First-principles data

triclinic Cd3GeO4 in P1, No. 1, in the Hg3GeO4 lattice
functional: r²SCAN
mean nearest-neighbor separation: 1.909 Å

tetragonal MnPdHf in I4mm, No. 107
functional: PET-OMat-S (machine-learned potential)
remark: not the ground state; without LO-TO splitting
highest optical phonon frequency at Γ: 197 cm⁻¹